Simulation summary

According to DFT-HSE06, CdHg2S2Se (Cmc21) has a lattice constant a of 12.72 Å, a cell length b of 7.345 Å, a length of lattice vector c of 6.920 Å, a volumetric mass density of 6.748 g/cm³, a mean nearest-neighbour distance of 2.573 Å and a shortest interatomic contact of 2.548 Å.
At the DFT-r2SCAN level, a Ge_Al center (site 5 of 5) in Ag3Al5 (P4mm) (on 1 of 20 sublattice sites) shows a lattice constant a of 2.862 Å, a length of lattice vector c of 16.00 Å, an average distance from the dopant site to its 12 nearest neighbors of 2.879 Å and a ΔV/V (per-atom volumes) of 0.552 %.
At the DFT-r2SCAN level, a Co_Ti center in α-Ti (on 1 of 36 sublattice sites) shows a lattice constant a of 2.924 Å, a length of lattice vector c of 4.604 Å, an average distance from the dopant site to its 12 nearest neighbors of 2.830 Å and a ΔV/V (per-atom volumes) of -1.520 %.
According to DFT-r2SCAN, a Zn_Rh center in RhPd2Cu5 (Fmmm) (on 1 of 4 sublattice sites) has a lattice constant a of 5.431 Å, a cell length b of 5.426 Å, a length of lattice vector c of 13.78 Å, an average distance from the dopant site to its 12 nearest neighbors of 2.582 Å and a ΔV/V (per-atom volumes) of -0.334 %.